Simulation summary

Within DFT-PBE, a nanosheet of ordered FeS0.5Se0.5 (space group P4mm, tetragonal) (N = 3 layers) (remark: doubtful) is found to have an E_vac − E_F of 4.32 eV. Within DFT-PBE, the (10-10) surface plane of Nb2CO (space group R-3m, rhombohedral) (3.7 Å thick film) is found to have a ⟨d_NN⟩ of 2.127 angstrom, a separation of the film's two opposite outermost atomic planes of 3.448 angstrom and a shortest interatomic contact of 2.019 angstrom. Within DFT-PBEsol, Cu incorporated on the Mn sublattice in MnFe2NiB2 (space group Fmm2, orthorhombic) (substitution level 1/6) is found to have a density of electronic states g(E) within roughly 0.4 eV on either side of the Fermi level of 0.765 states/eV per atom, a near-E_F spin polarization of 2.50 %, a net spin magnetization integrated over the cell of 29.58 Bohr magnetons and a max. atomic spin moment m_s of 1.926 Bohr magnetons. Within DFT-r2SCAN, ordered Ta1.5Nb1.5W (space group Pmmm, orthorhombic) is found to have a formation enthalpy of -0.01 eV atom⁻¹. Within DFT-PBE, Si at a substitutional site in alpha-aluminum (substitution level 1/27) (remark: doubtful: the k-mesh, or the interpolation on it, may be too coarse) is found to have a substitutional energy of 0.50 eV. Within DFT (LDA), the (11-20) surface plane of Sn3SeTe2 (space group P-3m1, trigonal) (8.9 Å thick film) is found to have an electron affinity χ of 4.26 eV. The (10-10) surface plane of ordered In0.5Al0.5As (space group P-3m1, trigonal) (13.3 Å thick film) was studied in DFT-PBEsol, where its surface energy σ equals 0.65 J m⁻². Within DFT-r2SCAN, Sb incorporated on the Si sublattice (next to 4 Ni, 1 Pd, 1 Pt and 4 Si) in PtPd2NiSi4 (space group P4mm, tetragonal) (biaxial ε_∥ = -2.4% on (001), 25% Sb) is found to have a density of electronic states g(E) within roughly 0.4 eV on either side of the Fermi level of 0.396 states/eV per atom. Within SevenNet-l3i5 (machine-learned potential), the (001) surface plane of α-Bi2Pd (11.2 Å thick film) is found to have a surface energy σ of 0.27 J m⁻². The (010) surface plane of ordered Sn0.5Ge0.25Si0.25 (space group Cm, monoclinic) (8.2 Å thick film) was studied in r²SCAN+rVV10 (remark: doubtful: it includes the strain energy of another functional's geometry), where its surface energy σ equals 0.76 J m⁻². Within SevenNet-l3i5 (machine-learned potential), the (11-20) surface plane of In3Ga2P4As (space group R3m, rhombohedral) (4.1 Å thick film) is found to have a surface energy σ of 0.47 J m⁻². The (110) surface of MgCd (space group Pmma) (5.5 Å film) was studied in DFT-PBE, where its surface energy σ equals 0.48 J m⁻². Within PET-MAD-S 1.6 (machine-learned potential), Pt3Ag2 (space group C2/m, monoclinic) is found to have a lowest zone-centre optic mode frequency (negative when imaginary) of 79.31 1/cm. Within DFT-PBE, the (11-20) surface of SiGe3 (space group P3m1) (6.0 Å film, hydrogen-capped) is found to have an electron affinity χ of 3.13 eV. Within DFT-PBEsol, the (001) surface plane of Pt2Mo-type VNi2 (space group Immm, orthorhombic) (3.8 Å thick film) is found to have an E_vac − E_F of 5.07 eV. A neutral Co vacancy in Fe4Co3Pd (space group Im-3m) (32-atom cell) was studied in DFT (LDA), where its net spin magnetization integrated over the cell equals 64.52 Bohr magnetons and its max. atomic spin moment m_s equals 2.725 Bohr magnetons.